Computed values

- Y3Fe3Sn (space group Cmcm): DFT (r2SCAN) (remark: doubtful; without LO-TO splitting) highest phonon wavenumber at q = 0 (without LO–TO splitting) 238 cm-1
- Ti4CuNi (space group P4/mmm): DFT-PBEsol (remark: without LO-TO splitting) highest phonon wavenumber at q = 0 (without LO–TO splitting) 316 cm-1
- MgNi2 (space group Pnma): hybrid DFT (HSE06) (remark: without LO-TO splitting) highest phonon wavenumber at q = 0 (without LO–TO splitting) 347 cm-1
- Mn2Ga3 (space group P-3m1): DFT-PBEsol (remark: without LO-TO splitting) highest phonon wavenumber at q = 0 (without LO–TO splitting) 310 cm-1
- La2FeIr4Ga3 (space group P-4m2): DFT-PBEsol (remark: not the ground state; without LO-TO splitting) highest phonon wavenumber at q = 0 (without LO–TO splitting) 250 cm-1
- Pb2ZnMoO6 (space group I4/m): MACE-MPA-0 (machine-learned potential) (remark: without LO-TO splitting) highest phonon wavenumber at q = 0 (without LO–TO splitting) 739 cm-1
- RuCo (space group Pmma): DFT-PBEsol (remark: without LO-TO splitting) highest phonon wavenumber at q = 0 (without LO–TO splitting) 279 cm-1
- Y3NbO7 (space group Pnma), on the lattice of La3NbO7: DFT-PBEsol (remark: without LO-TO splitting) highest phonon wavenumber at q = 0 (without LO–TO splitting) 845 cm-1
- InBr (space group Cmcm), under biaxial strain of -4.5% in the (010) plane: DFT (r2SCAN) (remark: without LO-TO splitting) highest phonon wavenumber at q = 0 (without LO–TO splitting) 84 cm-1
- Al6Te2Se3S (space group P3m1): r2SCAN+D3(BJ) (remark: without LO-TO splitting) highest phonon wavenumber at q = 0 (without LO–TO splitting) 461 cm-1
- YSe (space group Fm-3m), on the lattice of YPo: PET-MAD-S 1.6 (machine-learned potential) (remark: without LO-TO splitting) highest phonon wavenumber at q = 0 (without LO–TO splitting) 101 cm-1
- In2Ga3Al3P8 (space group P3m1): PET-OMat-S (machine-learned potential) (remark: without LO-TO splitting) highest phonon wavenumber at q = 0 (without LO–TO splitting) 441 cm-1
- Hf7AlN2 (space group Fm-3m): hybrid DFT (HSE06) (remark: without LO-TO splitting) highest phonon wavenumber at q = 0 (without LO–TO splitting) 520 cm-1
- Mg3Y3ZnSi2 (space group P-62m): PET-MAD-S 1.6 (machine-learned potential) (remark: without LO-TO splitting) highest phonon wavenumber at q = 0 (without LO–TO splitting) 298 cm-1
- Mg4La4CdAg3In4 (space group P-43m): DFT-PBEsol (remark: without LO-TO splitting) highest phonon wavenumber at q = 0 (without LO–TO splitting) 194 cm-1
- Zr4Ru2NiGa (space group R-3m): SevenNet-0 (machine-learned potential) (remark: without LO-TO splitting) highest phonon wavenumber at q = 0 (without LO–TO splitting) 170 cm-1
- Ba6As3P (space group Cm): PET-OMAD-S (machine-learned potential) (remark: without LO-TO splitting) highest phonon wavenumber at q = 0 (without LO–TO splitting) 191 cm-1
- PdAuCu3 (space group C2/c): PET-MAD-S 1.6 (machine-learned potential) (remark: without LO-TO splitting) highest phonon wavenumber at q = 0 (without LO–TO splitting) 226 cm-1
- Ru3Ni (space group Imm2): hybrid DFT (HSE06) (remark: without LO-TO splitting) highest phonon wavenumber at q = 0 (without LO–TO splitting) 270 cm-1
- YGaO3 (space group Imma): DFT-PBEsol (remark: without LO-TO splitting) highest phonon wavenumber at q = 0 (without LO–TO splitting) 700 cm-1
- C4H12Br4CuN2 (space group C2/c), at 12 GPa: HSE06+D3 (remark: without LO-TO splitting) highest phonon wavenumber at q = 0 (without LO–TO splitting) 3306 cm-1
- CaSc2Zn6 (space group P6/mmm): MACE-MPA-0 (machine-learned potential) (remark: without LO-TO splitting) highest phonon wavenumber at q = 0 (without LO–TO splitting) 190 cm-1
- AgCo3Al4 (space group P4/mmm): MACE-MPA-0 (machine-learned potential) (remark: without LO-TO splitting) highest phonon wavenumber at q = 0 (without LO–TO splitting) 355 cm-1
- RuCo4Cu3 (space group Pmmm): MACE-MPA-0 (machine-learned potential) (remark: without LO-TO splitting) highest phonon wavenumber at q = 0 (without LO–TO splitting) 239 cm-1
- Ga2AlAs3 (space group I-4m2), under biaxial strain of +1.2% in the (001) plane: PET-OMat-S (machine-learned potential) (remark: without LO-TO splitting) highest phonon wavenumber at q = 0 (without LO–TO splitting) 357 cm-1
- Ca2HfS4 (space group Pbam): PET-OMAD-S (machine-learned potential) (remark: without LO-TO splitting) highest phonon wavenumber at q = 0 (without LO–TO splitting) 335 cm-1
- CoCu4Al7 (space group Cmm2): MACE-MPA-0 (machine-learned potential) (remark: without LO-TO splitting) highest phonon wavenumber at q = 0 (without LO–TO splitting) 354 cm-1
- YPt2Pb (space group P6_3/mmc): PET-OMat-S (machine-learned potential) (remark: without LO-TO splitting) highest phonon wavenumber at q = 0 (without LO–TO splitting) 141 cm-1
- Cd5ZnSe5Te (space group P3): PET-OMat-S (machine-learned potential) (remark: without LO-TO splitting) highest phonon wavenumber at q = 0 (without LO–TO splitting) 186 cm-1
- Co5NiCu (space group I4mm): PET-OMat-S (machine-learned potential) (remark: without LO-TO splitting) highest phonon wavenumber at q = 0 (without LO–TO splitting) 266 cm-1
- Cu2HgSiSTe3 (space group Cm): DFT (r2SCAN) (remark: without LO-TO splitting) highest phonon wavenumber at q = 0 (without LO–TO splitting) 452 cm-1
- Ni5PbGe (space group P4/mmm): hybrid DFT (HSE06) (remark: without LO-TO splitting) highest phonon wavenumber at q = 0 (without LO–TO splitting) 298 cm-1